{"formula": "gas-phase ligand exchange Ru(CH3)Cp(CO)2 + SiH2Cl2 → RuCpCl(CO)2 + SiH2ClCH3", "xc": "PW6B95-D3(BJ)//ωB97X-D3(BJ)", "remark": "not checked against measurements; part of the path wasn't followed, so the barrier may be higher", "H(TS) − H(separated reactants) at 298 K on the singlet (S = 0) surface [kJ/mol]": 122.6}